Relaxed structures from a DFT study of a free-standing 0.99 nm diameter [110] nanowire of Ni (Fm-3m); 18 atoms per repeat

They can include metastable forms, forms that only their symmetry keeps from distorting, and reference structures, such as a clean host or a free molecule. Many lattices were held, and may come from another functional.

A wire (18 Ni atoms, net moment 12.4 μB), relaxed in PBEsol:
18
Lattice="2.4478 0 0 0 20.4 0 0 -10.2 17.6669" pbc="T F F"
Ni 0 2.711 4.941
Ni 1.224 4.754 4.865
Ni 0 6.809 4.944
Ni 0 1.323 6.903
Ni 1.224 3.356 6.867
Ni 0 5.463 6.852
Ni 1.224 7.578 6.855
Ni 0 4.05 8.835
Ni 1.224 6.15 8.832
Ni 0 8.252 8.808
Ni 1.224 1.948 8.859
Ni 0 2.622 10.812
Ni 1.224 4.737 10.815
Ni 0 6.844 10.8
Ni 1.224 8.877 10.764
Ni 1.224 3.39 12.723
Ni 1.224 7.49 12.726
Ni 0 5.446 12.802
